Calculated properties

## Pt2Mg2Ca (No. 139)
MACE-MPA-0 (machine-learned potential) results
Hill-averaged shear modulus G_H: 26.76 GPa
Young's modulus (Voigt–Reuss–Hill average): 71.69 GPa
elastic stiffness c11: 95.70 GPa
elastic stiffness c12: 51.01 GPa
elastic stiffness c13: 63.10 GPa
elastic stiffness c33: 145.5 GPa

## WCaSe4 (No. 88)
r²SCAN results
volume per atom: 28.2 Å³/atom

## InPtPdTi (No. 216)
BEEF-vdW results
volume per atom: 17.1 Å³/atom

## FePdOTe (No. 129), -1.5% uniaxial strain along [110]
MACE-MPA-0 (machine-learned potential) results
remark: doubtful: this method may have relaxed the cell to another structure than the given one
volume per atom: 17.3 Å³/atom